- LiBSe$_{2}$ in I$\bar{4}$2d, under an applied pressure of 4.5 GPa: BLYP atomic volume 17.5 Å³ per atom
- B$_{5}$N$_{2}$As$_{3}$ in R3m, under an applied pressure of 3 GPa: PET-OMat-S (machine-learned potential) atomic volume 10.6 Å³ per atom
- InHgSc$_{2}$ in Fm$\bar{3}$m: HSE06 hybrid DFT atomic volume 22.0 Å³ per atom
- Ba4SeSH4 in Cmmm: vdW-DF3-opt2 atomic volume 23.2 Å³ per atom
- ordered Mg$_{0.75}$Cd$_{0.25}$Te$_{0.25}$S$_{0.75}$ in R3m, uniaxial strain ε = -1% along [11$\bar{2}$0]: r2SCAN meta-GGA atomic volume 25.6 Å³ per atom
- BiAlO3 in P4mm: PET-MAD-S 1.6 (machine-learned potential) atomic volume 11.7 Å³ per atom
- Hf2Ti2CN3 in P3m1: DFT (PBEsol) atomic volume 10.6 Å³ per atom
- BiSbS2F2 in Pmn21: optB88-vdW atomic volume 18.9 Å³ per atom
- ordered Mg$_{0.5}$Hg$_{0.5}$O in R$\bar{3}$m, uniaxial strain ε = +1% along [1$\bar{1}$00]: DFT (PBEsol) atomic volume 13.4 Å³ per atom
- Ag$_{2}$RuSc$_{3}$ in P4/mmm, uniaxial strain ε = -1% along [001]: PET-OMat-S (machine-learned potential) atomic volume 19.0 Å³ per atom
- BaZnGa2Al in I-4m2, +1% uniaxial strain along [001]: DFT-LDA atomic volume 21.0 Å³ per atom
- cadmium metastannate (CdSnO$_{3}$) in P2$_{1}$/m: r²SCAN-L atomic volume 15.3 Å³ per atom